Simulation summary

[r2SCAN] τ4-FeAl3Si2 in Pbcn, No. 60, dilute B_Si defect (remark: with a chemical potential of 0.0 eV for the replaced atom): solution energy relative to the elemental solute = 1.47 eV
[r2SCAN] D03 Cu3Al, dilute P impurity (remark: it replaces Al; with a chemical potential of -0.61 eV for the replaced atom): solution energy relative to the elemental solute = 0.39 eV
[r2SCAN] NbGe2 in P6222, No. 180, dilute C_Ge defect (remark: with a chemical potential of -0.07 eV for the replaced atom): solution energy relative to the elemental solute = 3.35 eV
[r2SCAN] Ti2AlC MAX phase in P63/mmc, dilute O solute on C's site (remark: with a chemical potential of -2.12 eV for the replaced atom): solution energy relative to the elemental solute = -5.82 eV
[r²SCAN+rVV10] 1T-VSe2, dilute Si impurity (remark: it replaces V; with a chemical potential of -2.55 eV for the replaced atom): solution energy relative to the elemental solute = -1.13 eV
[r2SCAN] β-Sn in I41/amd, No. 141, dilute Ge impurity (remark: it replaces Sn): solution energy relative to the elemental solute = 0.49 eV, change in volume on solute incorporation = -8.7 Å³ per solute atom, strongest solute–vacancy binding energy among neighboring sites = 0.03 eV
[r2SCAN] AlB2 in P6/mmm, dilute Si solute (remark: it replaces Al; with a chemical potential of 0.0 eV for the replaced atom): solution energy relative to the elemental solute = 2.22 eV
[r2SCAN] β-Mo2N, dilute As impurity (remark: it replaces Mo; with a chemical potential of 0.0 eV for the replaced atom): solution energy relative to the elemental solute = 1.68 eV
[r2SCAN] YNi2Ge2 in I4/mmm, No. 139, dilute Bi impurity (remark: it replaces Ge; with a chemical potential of -0.95 eV for the replaced atom): solution energy relative to the elemental solute = 0.44 eV
[r2SCAN] Co2Si-type Ni2Ge, dilute P impurity (remark: it replaces Ge; with a chemical potential of -0.4 eV for the replaced atom): solution energy relative to the elemental solute = -0.89 eV
[r2SCAN] Ti3Se4 in C2/m, No. 12, dilute B_Se defect (remark: with a chemical potential of -1.81 eV for the replaced atom): solution energy relative to the elemental solute = 1.07 eV
[r2SCAN] La3In4Ge in I4/mcm, No. 140, dilute B_Ge defect (remark: with a chemical potential of -0.89 eV for the replaced atom): solution energy relative to the elemental solute = 2.04 eV
[r2SCAN] NbNiP in Pnma, dilute Ga solute (remark: it replaces P; with a chemical potential of -1.51 eV for the replaced atom): solution energy relative to the elemental solute = -0.30 eV
[r2SCAN] rock-salt HfN in Fm-3m, dilute P solute (remark: it replaces N; with a chemical potential of -3.23 eV for the replaced atom): solution energy relative to the elemental solute = 0.29 eV
[r2SCAN] Ni2GeSi in P21/m, No. 11, dilute Ag impurity (remark: it replaces Ge; with a chemical potential of 0.0 eV for the replaced atom): solution energy relative to the elemental solute = 1.18 eV
[r2SCAN] Mn5SiB2 in I4/mcm, dilute Cu solute (remark: it replaces Mn; with a chemical potential of -0.09 eV for the replaced atom): solution energy relative to the elemental solute = 0.60 eV
[r2SCAN] Mn3Pd5 in Cmmm, No. 65, dilute Mg impurity (remark: it replaces Mn; with a chemical potential of -0.88 eV for the replaced atom): solution energy relative to the elemental solute = -1.20 eV
[r2SCAN] Ti2AlN in P63/mmc, No. 194, dilute In impurity (remark: it replaces Al; with a chemical potential of -0.78 eV for the replaced atom): solution energy relative to the elemental solute = -0.37 eV
[r2SCAN] ScAg2Al in Fm-3m, No. 225, dilute Mn impurity (remark: it replaces Ag; with a chemical potential of -0.07 eV for the replaced atom): solution energy relative to the elemental solute = 0.32 eV
[r2SCAN] CoNiSi4 in P4/mmm, No. 123, dilute As impurity (remark: it replaces Si; with a chemical potential of -0.32 eV for the replaced atom): solution energy relative to the elemental solute = 0.75 eV
[r2SCAN] D019 WCo3, dilute Ba impurity (remark: it replaces W; with a chemical potential of 0.0 eV for the replaced atom): solution energy relative to the elemental solute = 5.44 eV
[r2SCAN] MgNi3B2 in P6422, No. 181, dilute Co impurity (remark: it replaces Ni; with a chemical potential of -0.6 eV for the replaced atom): solution energy relative to the elemental solute = -0.35 eV
[r2SCAN] orthorhombic Ni2Si, dilute Fe impurity (remark: it replaces Ni; with a chemical potential of -0.64 eV for the replaced atom): solution energy relative to the elemental solute = 0.01 eV
[r2SCAN] L12 FePt3 in Pm-3m, No. 221, dilute La impurity (remark: it replaces Fe; with a chemical potential of -0.96 eV for the replaced atom): solution energy relative to the elemental solute = -1.71 eV
[r2SCAN] Pt in Fm-3m, dilute Ga solute (remark: it replaces Pt): solution energy relative to the elemental solute = -1.81 eV, solution energy referenced to the solute chemical potential at saturation = 0.11 eV, change in volume on solute incorporation = -1.3 Å³ per solute atom, strongest solute–vacancy binding energy among neighboring sites = 0.07 eV
[r2SCAN] MoN in P63/mmc, dilute Cr solute (remark: it replaces Mo; with a chemical potential of 0.0 eV for the replaced atom): solution energy relative to the elemental solute = -0.10 eV
[r2SCAN] Mo2RuB2 in Pnnm, No. 58, dilute Sc impurity (remark: it replaces Mo; with a chemical potential of -0.34 eV for the replaced atom): solution energy relative to the elemental solute = -1.52 eV
[r2SCAN] ErCu4Al8 in I4/mmm, dilute Ru solute (remark: it replaces Cu; with a chemical potential of -0.63 eV for the replaced atom): solution energy relative to the elemental solute = -2.47 eV
[r2SCAN] tetragonal perovskite SrRuO3 in I4/mcm, No. 140, dilute Sb impurity (remark: it replaces Ru; with a chemical potential of -1.12 eV for the replaced atom): solution energy relative to the elemental solute = -2.09 eV
[r2SCAN] η-AuSn4 in Ccce, dilute Cu solute (remark: it replaces Au; with a chemical potential of -0.29 eV for the replaced atom): solution energy relative to the elemental solute = 0.25 eV
[r2SCAN] L12-ordered Mn3Ir, dilute Cu impurity (remark: it replaces Ir; with a chemical potential of -1.45 eV for the replaced atom): solution energy relative to the elemental solute = 0.00 eV
[r2SCAN] Cu3Sn in P63/mmc, No. 194, dilute Nb impurity (remark: it replaces Cu; with a chemical potential of 0.0 eV for the replaced atom): solution energy relative to the elemental solute = 0.84 eV